According to r²SCAN, Ba$_{24}$CrSn$_7$O$_{40}$ (I$\bar{4}$) has a G of 30 GPa and a modulus of elasticity in tension of 73 GPa.
According to r2SCAN+rVV10, KAgO (I4/mmm) has a G of 15 GPa and a modulus of elasticity in tension of 38 GPa.
According to r²SCAN, RbGeS$_2$ (Pnma) has a G of 11 GPa and a modulus of elasticity in tension of 27 GPa.
According to r2SCAN+rVV10, RhTe (P63/mmc) has a G of 40 GPa and a modulus of elasticity in tension of 111 GPa.